DFT results

crystal	system	theory	remark	result
initially bare α-quartz SiO2(0001), closed by siloxane bridges, after replacing 7.0 O per nm² by S	periodic surface cell, 1.44 nm² in area	HSE06//r2SCAN+rVV10	-	VBM of the upper half of the slab vs. vacuum -7.08 eV; LUMO level of the upper half of the slab relative to vacuum -2.28 eV
rhombohedral perovskite lanthanum aluminum oxide	Si_Al–N_O pair, global-minimum configuration found for each charge state	r²SCAN	rough, as the host's stress is far from linear; not checked against measurements	rate of change with pressure of ET − EV for the (+1/0) level -3 meV/GPa; d[EC − ε(+1/0)]/dP -3 meV/GPa
a-GaZnO (Ga:Zn = 5:1)	Ga atom (bonded to 4 O; 3.16 Å from the defect) at an O vacancy holding one H (charge +1; as H on metal; the missing O was bonded to 2 Ga and 1 Zn; nearest metals Ga at 1.6 Å, Zn at 2.3 Å, Ga at 2.8 Å, Ga at 2.8 Å and Ga at 3.2 Å)	HSE06 on r2SCAN geometries	such values missed their lab check; a learned potential made the glass	NQCC C_Q for Ga-71 -11.8 MHz
amorphous In-Ga oxide (In:Ga = 1:5)	Ga atom (bonded to 4 O; 3.25 Å from the defect) at an O vacancy holding one H (charge -1; as H on metal; the missing O was bonded to 1 In and 2 Ga; nearest metals Ga at 1.7 Å, In at 1.8 Å, Ga at 2.2 Å, Ga at 3.2 Å and Ga at 3.3 Å)	LAK on r2SCAN geometries	such values missed their lab check; a learned potential made the glass; metals trap two of the electrons, and in HSE06 such forms are almost never as stable as charge +1	NQCC C_Q for Ga-71 11.7 MHz
polar o-HfO2 with 6.25% of the cations replaced by Ca and 3.12% of the O sites left vacant as compensation	0% biaxially strained (111) film, disorder represented by a single Hf30Ca2O62 SQS, concerted polarization flip, polar and spacer layers exchanging roles	HSE06 on r2SCAN+rVV10 geometries	not checked against measurements	barrier height for polarization switching 64.9 meV per formula unit
beta-trisilicon tetranitride	C_Si–Al_Si pair, μ_tot(q = -1) = 0 μB, μ_tot(q = -2) = 1 μB	r²SCAN	the pair isn't bound at some charges; from an extrapolated curve; such barriers missed their lab check, and real ones can be far lower	Marcus-theory energy barrier to electron capture, initial charge -1 0.03 eV; hole capture barrier from Marcus theory (initial charge state -2) 0.76 eV
the reactant complex of the gas-phase protolysis TaF5 + CH3C(O)OH → Ta(CH3C(O)O)F4 + HF	singlet	ωB97X-D3(BJ)	-	Ta–F distance (bond broken in the reaction) 1.95 Å; Mayer bond index of the Ta-F bond that the reaction cleaves 0.78; H–O distance (bond broken in the reaction) 1.00 Å; Mayer bond index of the H-O bond that the reaction cleaves 0.88; tantalum–oxygen distance for the bond that the reaction forms 2.18 Å; MBO of the Ta–O bond that forms in the reaction 0.45
N2H4* → 2 NH2* on F-precovered Ir(211) (12.8 F/nm²)	slab area 1.09 × 10⁻¹⁴ cm² per cell	harmonic transition-state theory on rev-vdW-DF2	this method missed its lab check on clean surfaces' barriers; the layer rearranges into a higher form than its reference, and a lower one may exist; any barrier to entering the layer is left out	common logarithm of the reaction probability per surface collision from the gas phase at 300 °C, layer blocking not included 0.0
HfO2 film on the Si(001) substrate	O atom (bonded to 3 Hf at 2.01 to 2.25 Å; 0.4 Å from the defect's centre; 5.1 Å into the amorphous HfO2 from the interface) at an O vacancy (charge +2; 5.3 Å into the amorphous HfO2 from the interface) in a stack	PBEsol ΔSCF on HSE06 geometries	atoms' shifts narrowly missed their lab check; one small model of the interface; includes a wider rearrangement of the stack; atoms move off their sites; the defect has rebonded away from its first site; not converged with the cell's size	core-level shift (CLS) of O 1s from its mean binding energy inside the pristine (defect-free) amorphous HfO2 0.42 eV; initial-state component of the O 1s binding-energy shift, referenced to the average peak position inside the pristine a-HfO2 0.45 eV
ZnO (zinc(II) oxide)	point defect Re_Zn, charge +2, spin 3/2, about Cs symmetry, nucleus: Zn with 4 O at 1.90 to 2.15 Å, 3.02 Å from the atom with the most spin	PBEsol on HSE06 geometries	another electronic state than HSE06's	⁶⁷Zn quadrupolar coupling constant CQ 36.5 MHz; spin-up minus spin-down electron count in the atom's Voronoi cell 0.017 electrons
MgO (magnesia)	Ti_Mg–Al_Mg pair, charge +1, spin 1, about C2v symmetry, nucleus: Mg with 6 O at 2.09 to 2.30 Å, 2.98 Å from the atom with the most spin, mean of 2 alike	HSE06	the isotropic part lacks core polarization	A_iso(²⁵Mg) 0.34 MHz; anisotropic ²⁵Mg hyperfine coupling constant b (A∥ = a + 2b) -0.21 MHz
pristine W(110)	ordered monolayer of the carboxylic acid C13H23F3O2 (R-COOH → RCOO* + ½ H2, R = 12,12,12-trifluorododecyl), molecular coverage 4.04 nm⁻², 2 per periodic cell	optB88-vdW on rev-vdW-DF2 geometries	not checked against measurements; a carboxylate has bent over, and binds through its carbon too	average reaction energy per adsorbate (uncoated surface and gas as reference, negative = favourable) -3.57 eV